Simulation summary

r2SCAN with spin–orbit coupling run on barium monoferrite (BaFe2S4) finished: orbital moments (spins along c, Fe) = 0.036 μB, orbital moments (spins along a, Fe) = 0.033 μB